Ca2GePt4Sb3 in No. 115 was studied in r2SCAN, where its atomic volume equals 21.7 Å³ per atom.